DFT results

formula, symmetry, method, remark, theoretical band gap [eV]
orthorhombic PmCrO3, Pnma, DFT-HSE06, 4f levels left out, 4.41